Calculated properties

We ran r2SCAN+rVV10 on Ba3Te2S (P-3m1) and found that its C11 is 61.5 GPa, its C12 is 20.1 GPa, its C13 is 27.1 GPa, its C33 is 54.0 GPa, its C44 is 29.9 GPa and its C14 is 10.6 GPa.